Computed values

When Cu8V [I4/mmm] is calculated with DFT (r2SCAN), the magnetic moment is 0.3 μ_B/atom.
We ran r2SCAN+D3(BJ) on Bi2Sb2Se3Te3 [R3m] (0% unlike-species pairs, R3m ordering) and found that its energy per atom referenced to the R-3m-ordered phase with 0% unlike pairs is 5.673 meV atom⁻¹.
When CoRhMnGe [F-43m] (+2% strain along the [111] axis, no transverse cell relaxation) is calculated with AM05, the mean density of states in a window of roughly ±0.2 eV centred on E_F is 0.305 states/eV per atom, the mean Fermi speed is 5.442 10⁵ m/s, the spin polarization P close to the Fermi level is 77.43 % and the maximum local spin moment is 3.277 μ_B.
When C15 Cr2Ti (uniaxial strain ε = +1.2% along [111]) is calculated with DFT-PBEsol (remark: doubtful: the k-mesh, or the interpolation on it, may be too coarse), the mean density of states in a window of roughly ±0.2 eV centred on E_F is 0.550 states/eV per atom.
We ran optB88-vdW on CO2 [P42/mnm] (at 1.5 GPa) (remark: doubtful) and found that its directional harmonic mean hole mass ⟨1/m_h*⟩⁻¹ is 2.424 m_e.
When C6HI2N3O6 [C2] is calculated with SevenNet-0+D3(BJ) (machine-learned potential), the volume is 15 Å³/atom.
When Sn4Cu3Ag9 [Pm] (ε_biax = -3% in the (010) plane) is calculated with SevenNet-0 (machine-learned potential), the E(ε) − E(0) is 7.097 meV atom⁻¹ and the average of the two in-plane principal stresses (tension taken as positive) is -2.253 GPa.
When B5NAs4 [R3m] is calculated with GFN1-xTB (tight binding), the calculated band-gap energy is 0.0 eV.